amorphous ternary oxide containing gallium and zinc in a mole ratio of 5 to 1, metal with the most spin at an O vacancy (charge +1) | LAK on r2SCAN geometries (remark: not checked against measurements; a learned potential made the glass; the isotropic part lacks core polarization; such forms are almost never the stable ones; some sites may ionize in a larger cell; some sites aren't minima in HSE06) | site-averaged isotropic hyperfine coupling constant of ⁶⁹Ga over 32 sites where that is Ga: 2402 MHz | minimum isotropic ⁶⁹Ga HFC over 32 sites where that is Ga: 661 MHz | highest isotropic ⁶⁹Ga hyperfine coupling constant among 32 sites where that is Ga: 4417 MHz | 1σ scatter of the gallium-69 isotropic hyperfine interaction over 32 sites where that metal is Ga: 1036 MHz | isotropic ⁶⁹Ga hyperfine coupling (mean over the 25 sites where it's bonded to 3 O): 2514 MHz